crystal & symmetry & functional & result \\
\hline
Cs3NaIrO6 & R-3c, No. 167 & r²SCAN & minimum Ir–O interatomic distance 1.88 Å; minimum Na–O interatomic distance 2.43 Å; minimum Cs–O interatomic distance 2.96 Å \\
Ba2PdAg2 & C2/m & r²SCAN & minimum Pd–Ag interatomic distance 2.76 Å; minimum Ba–Pd interatomic distance 3.27 Å \\
LaMgGe2 & Pnma & r²SCAN & NN Ge–Ge separation 2.59 Å; minimum Mg–Ge interatomic distance 2.70 Å; minimum La–Ge interatomic distance 3.17 Å \\
BiMnTeO6 & P21/c, No. 14 & r2SCAN+U & minimum Mn–O interatomic distance 1.90 Å; minimum Te–O interatomic distance 1.91 Å; minimum Bi–O interatomic distance 2.24 Å \\
RbAgFeCl5 & C2/c, No. 15 & r2SCAN+U+rVV10 & minimum Fe–Cl interatomic distance 2.21 Å; minimum Ag–Cl interatomic distance 2.42 Å; minimum Rb–Cl interatomic distance 3.21 Å \\
ScAg2Zn & I-4m2, No. 119 & r²SCAN & NN Ag–Ag separation 2.86 Å; minimum Sc–Ag interatomic distance 2.86 Å; minimum Sc–Zn interatomic distance 2.86 Å \\
Gd4Si3S12 & R3c, No. 161 & r²SCAN & minimum Si–S interatomic distance 2.11 Å; minimum Gd–S interatomic distance 2.79 Å \\
K4CdF6 & R-3c, No. 167 & r²SCAN & minimum Cd–F interatomic distance 2.23 Å; minimum K–F interatomic distance 2.61 Å \\
LaRhTl & P-62m, No. 189 & r²SCAN & minimum Rh–Tl interatomic distance 2.83 Å; minimum La–Rh interatomic distance 3.11 Å \\
Cu6ZnGa3 & P21/m & r²SCAN & minimum Cu–Ga interatomic distance 2.55 Å; minimum Cu–Zn interatomic distance 2.55 Å; NN Cu–Cu separation 2.56 Å \\
SbOCl & C2/m, No. 12 & r2SCAN+rVV10 & minimum Sb–O interatomic distance 2.00 Å; minimum Sb–Cl interatomic distance 2.43 Å \\
Mg2ZnAl9 & P4/mmm & r²SCAN & NN Al–Al separation 2.82 Å; minimum Zn–Al interatomic distance 2.82 Å; minimum Mg–Al interatomic distance 2.87 Å \\